Computed values

| crystal | symmetry | functional | ΔEf [eV atom⁻¹] |
|---|---|---|---|
| PbSnMgSe3 | I4mm, No. 107 | hybrid DFT (HSE06) | -0.75 |